Computed values

compound	system	theory	average Bader charge of Y [e]	average Bader charge of Zr [e]	average Bader charge of O [e]
Y-doped antipolar orthorhombic Pbca ZrO2 with 6.25% Y on the cation sites and 1.56% charge-compensating O vacancies on the O sites	εxx = εyy = 0% referred to the polar phase's (001) plane, this phase's own lowest-energy orientation, one SQS realization, Zr30Y2O63	r2SCAN+rVV10	2.23	2.69	-1.35